DFT results

Calculations on SiHF2 adsorbed on the (10-12) facet of NbSi2 with Si as the terminating layer with rev-vdW-DF2 yield a smallest bond length between Si of the adsorbate and Nb of the surface of 2.62 Å, a shortest silicon-silicon bond from adsorbate to surface of 2.83 Å, a smallest bond length between H of the adsorbate and Nb of the surface of 1.94 Å, a maximum F–Si bond distance in the adsorbate of 1.63 Å and a silicon–hydrogen bond length in the adsorbate of 1.64 Å.